Simulation summary

HSE06-D3(BJ)//r2SCAN+rVV10 gives the etch step (*Si)2SiCl2 + Cl2(g) → (*Si)SiCl3 + *SiCl (Cl2 breaking the Si-Si back bond; once the site has reacted with 1 Cl2) on Si(111), with one Cl on each top Si atom (1.15 nm² cell) (remark: not checked against measurements; an adsorbed atom starts beneath the surface; includes the strain of a crowded layer) a binding energy of the reactant on the surface before reaction (negative if bound) of -0.20 eV.
RPBE//r2SCAN+rVV10 gives the reaction O-Fe(C5H5)* + H2O → O-Fe(OH)* + CpH (co-reactant's ligand exchange; following O-H* + FeCp2 → O-Fe(C5H5)* + CpH; the grafted Fe is bonded to one O and one OH of the surface) on α-cristobalite SiO2(101) with 4.9 Q3 silanols (single Si-OH) per nm² (surface supercell of 1.63 nm²) (remark: not checked against measurements) a pre-reaction adsorption energy, negative when bound of -0.45 eV, a reaction energy from separated reactants to separated products of 0.22 eV, a best-site reaction energy including product desorption, from separated reactants to separated products (best of the sites found) of 0.10 eV, a pre-desorption reaction energy, from separated reactants to adsorbed products of -0.17 eV and an energy needed to release the adsorbed product into the gas phase of 0.39 eV.